Simulation summary

[r2SCAN with semicore states] amorphous 3:2:1 indium-gallium-zinc oxide, 24 Ga atoms, non-defective cell, melt-quench realization 2 (remark: such values missed their lab check; a learned potential made the glass): site-averaged absolute value of C_Q for ⁷¹Ga (all Ga sites) = 18.6 MHz, mean abs(C_Q) of ⁷¹Ga (16 sites, Ga–O CN = 4) = 21.0 MHz, mean abs(C_Q) of ⁷¹Ga (6 sites, Ga–O CN = 5) = 15.8 MHz
[HSE06 on r2SCAN geometries] a-In2O3, O atom (bonded to 4 In; 3.04 Å from the defect) at an O vacancy holding one H (charge +1; as H on metal; the missing O was bonded to 3 In; nearest metals In at 2.3 Å, In at 2.7 Å, In at 2.8 Å, In at 2.8 Å and In at 3.6 Å) (remark: such values missed their lab check; a learned potential made the glass): ¹⁷O quadrupolar coupling constant C_Q = -1.39 MHz
[B2GP-PLYP-D3(BJ)//ωB97X-D3(BJ)] the gas-phase dissociation SnOCl → SnO + Cl (remark: not checked against measurements): bond dissociation energy (BDE) at 0 K = 1.63 eV
[r2SCAN + T-matrix and Boltzmann transport] BN (F-43m), C on B's site, charge +1, no free-carrier scattering, 1e20 defects/cm³ (remark: this method missed its lab check on dopants that give free carriers; the defect's scattering is probably a little low): avg. phonon-defect relaxation rate 1/τ_def (f = 3 THz) = 0.0038 ns⁻¹, avg. phonon-defect relaxation rate 1/τ_def (f = 4 THz) = 0.014 ns⁻¹, avg. phonon-defect relaxation rate 1/τ_def (f = 6 THz) = 0.083 ns⁻¹, avg. phonon-defect relaxation rate 1/τ_def (f = 8 THz) = 0.29 ns⁻¹, avg. phonon-defect relaxation rate 1/τ_def (f = 12 THz) = 1.7 ns⁻¹, avg. phonon-defect relaxation rate 1/τ_def (f = 16 THz) = 6.4 ns⁻¹
[LAK] SrPtSn (Pnma), r2SCAN structure, axes b < a < c: areal ballistic conductance for transport normal to the (111) plane = 0.333 ×10¹⁵ S/m²
[HSE06//r2SCAN+rVV10] amorphous HfO2 with 6.7 OH per nm², after adsorbing 5.0 HCl per nm², removal of one surface atom as H2O(g), 1.20 nm² cell (remark: not checked against measurements; a rebuilt layer, which a real surface needn't reach; an upper bound; one patch of a glass that a learned potential made): lowest removal energy found among the sites, with any ligands supplied by the surface = 0.49 eV
[optB88-vdW//r2SCAN+rVV10] amorphous Al2O3 surface with an OH density of 7.2 nm⁻², acetylacetone (enol) adsorbed, 1.11 nm² supercell (remark: not checked against measurements; one patch of a glass that a learned potential made; the slab has a lower form): non-dissociative adsorption energy (negative if bound) = -1.52 eV
[r2SCAN-D4//ωB97X-D3(BJ)] gaseous GaBr3(py), name: tribromo(pyridine)gallium (remark: not checked against measurements): vertical ionisation energy (VIE) = 9.05 eV, adiabatic IP = 8.83 eV, VEA = 0.97 eV, adiabatic electron affinity E_ea = 1.49 eV, negative-ion vertical detachment energy = 1.77 eV
[DFT-r2SCAN] amorphous In-Ga-Zn oxide (In:Ga:Zn = 1:1:4), O atom (neighbours Ga at 1.82 Å (which has 4 O), Zn at 1.94 Å (4 O), Zn at 2.02 Å (4 O); 2.57 Å from the defect) at interstitial H (charge -1; as H on metal; nearest metals Zn at 1.6 Å, Zn at 1.8 Å, In at 2.9 Å, Zn at 3.0 Å and In at 3.3 Å) (remark: not checked against measurements; a learned potential made the glass; usually not the lowest form at this charge; without the cell's charged background, about 0.2 eV higher per unit of positive charge; with the core hole its sign may differ): ΔE_B(O 1s, initial state) with respect to the pristine-film O average = -0.57 eV, initial-state ΔBE(O 1s) vs. the same atom without the defect = -0.85 eV
[rev-vdW-DF2] Mo(C6H6)2* on Si-terminated t-MoSi2(112) (remark: this method missed its lab check on binding energies): harmonic free energy of adsorption at 10 Pa and 200 °C = 0.27 eV, harmonic free energy of adsorption at 10 Pa and 300 °C = 0.53 eV, harmonic free energy of adsorption at 10 Pa and 400 °C = 0.79 eV
[RPBE//rev-vdW-DF2] Hf5 Si4 (P41212, #92): harmonic formation enthalpy at 298 K = -0.774 eV per atom
[CCSD(T)//ωB97X-D3(BJ)] gaseous BMe2, name: dimethylboron (remark: not checked against measurements): vertical ionisation energy (VIE) = 7.30 eV, adiabatic electron affinity E_ea = 0.16 eV, negative-ion vertical detachment energy = 0.36 eV
[ωB97M-V/SMD//B3LYP-D4 with no outer waters] [LaF4(H2O)3]⁻ dissolved in water, distorted pentagonal bipyramidal, singlet: HOMO energy = -11.437 eV, LUMO energy (may be a diffuse state) = 0.513 eV, continuum solvation free energy ΔG_solv = -324.0 kJ/mol, molecular dipole moment referenced to the center of mass = 4.35 D
[PBEsol + a wind-force scattering model] Al6 Re1 (Cmcm, #63), migration of a lattice Al atom into a neighboring V_Al site, Al site 8f → equivalent site, d = 2.51 Å, fractional (Δx, Δy, Δz) = (0, -0.26, -0.2) (remark: the same calculation in r2SCAN missed its lab check; the calculated sign isn't robust; its sign is often wrong in transition metals): wind effective valence times resistivity, K, with the current parallel to the atomic jump (negative sign for a wind force along the electron flow) = -14 uOhm cm
[scalar-relativistic r2SCAN] an isolated pair of neutral Mn and Ag atoms, lowest electronic state found, classical scattering by the repulsive part of the potential, Ag striking Mn at rest, by laboratory energy (remark: not checked against measurements): elastic stopping cross section at 296 eV = 544 eV Å², elastic stopping cross section at 889 eV = 998 eV Å², elastic stopping cross section at 2963 eV = 1840 eV Å², elastic stopping cross section at 8890 eV = 2960 eV Å²
[ωB97X-D3(BJ)] gaseous BaH, name: barium monohydride: barium–hydrogen distance = 2.231 angstrom